Computed values

| formula | system | theory | remark | result |
|---|---|---|---|---|
| Ti(OH)3–OTi(OH)3 + H2O (aqueous Ti–O cleavage, TiO2 cluster model) | hydrolysis pathway, in pure water, 6 extra water molecules treated explicitly | PBE0-D3(BJ)/SMD//B3LYP-D4 | this method missed its lab check; the metal has fewer neighbors than in many solids, so may react far more easily than its film; the metal may hold too few waters; ωB97M-V's barriers on metals are below measured ones; forms with a further bridge, which can be much lower, were left out | Gibbs free energy barrier at 25 °C (largest rise from the reactants or any preceding minimum) 42.2 kJ/mol; log10(k_Eyring/s⁻¹) per bond at 25 °C in pure water 5.4 |
| cleavage of the Si-H bond in SiH2(OH)-H by aqueous F⁻ | 3 added explicit waters, c(etchant) = 1 mol/L, associative path instead of the lowest path located | DLPNO-CCSD(T)/CBS//B3LYP-D4 plus ωB97M-V/SMD solvation | this method missed its lab check | Gibbs free energy barrier at 25 °C (largest rise from the reactants or any preceding minimum) 94.2 kJ/mol |
| the aqueous cleavage of the Si-Si bond of SiH2(SiH3)-SiH3 (a cluster model of silicon) by OH⁻ | 1 further explicit water, etchant at 1 mol/L, associative path | LC-ωPBE-D3(BJ)/SMD//B3LYP-D4 | this method missed its lab check; the vibrations don't confirm a saddle; with so few waters the barrier may be far off | Gibbs free energy barrier at 25 °C (largest rise from the reactants or any preceding minimum) 38.7 kJ/mol; common logarithm of the transition-state theory (TST) rate per bond per second in 1 molar etchant at 25 °C 6.0 |
| Si-Si scission by F⁻(aq) (Si model cluster: Si(SiH3)F2-SiH3) | 4 additional explicit water molecules, 1 M etchant, associative mechanism | PBE0-D3(BJ)/SMD//B3LYP-D4 | this method missed its lab check | Gibbs free energy barrier at 25 °C (largest rise from the reactants or any preceding minimum) 65.0 kJ/mol; common logarithm of the transition-state theory (TST) rate per bond per second in 1 molar etchant at 25 °C 1.4 |
| aqueous H2O2 + NH3 oxidation of the Si–H bond of SiH3-H | alternative pathway (not the lowest found), one-step oxidation, +3 explicit H2O, 1 M etchant preassociated | DLPNO-CCSD(T)/CBS//B3LYP-D4 plus ωB97M-V/SMD solvation | this method missed its lab check | Gibbs free energy barrier at 25 °C (largest rise from the reactants or any preceding minimum) 101.6 kJ/mol |
| aqueous oxidation of the Si-H bond of Si(SiH3)2(OH)-H (a cluster model of silicon) by H2O2 with F⁻ | microsolvated with 3 more H2O, 1 mol/L etchant, pre-formed etchant complex, alternative route, oxidation in several steps | ωB97M-V/SMD//B3LYP-D4 | this method missed its lab check; probably too high, as this functional overestimates saddles with a long O-O bond | Gibbs free energy barrier at 25 °C (largest rise from the reactants or any preceding minimum) 104.9 kJ/mol |
| WO2(OH)–OWO2OH + H2O (aqueous W–O cleavage, WO3 cluster model) | hydrolysis pathway, in pure water, 2 extra water molecules treated explicitly | r2SCAN-D4/SMD//B3LYP-D4 | this method missed its lab check; rough, as its top isn't a saddle; the metal has fewer neighbors than in many solids, so may react far more easily than its film; the metal may hold too few waters; ωB97M-V's barriers on metals are below measured ones; forms with a further bridge, which can be much lower, were left out | Gibbs free energy barrier at 25 °C (largest rise from the reactants or any preceding minimum) 21.0 kJ/mol; log10(k_Eyring/s⁻¹) per bond at 25 °C in pure water 9.1 |
| the aqueous oxidation of the Si-Ge bond of SiH2(OH)-GeH3 (a cluster model of SiGe) by peracetic acid with HF | 3 further explicit waters, etchant at 1 mol/L, its parts already together, a second alternative to the lowest path found, multistep oxidation | PBE0-D3(BJ)/SMD//B3LYP-D4 | this method missed its lab check; ωB97M-V's barriers for Ge and SiGe are far above those from measured etch rates | Gibbs free energy barrier at 25 °C (largest rise from the reactants or any preceding minimum) 77.2 kJ/mol |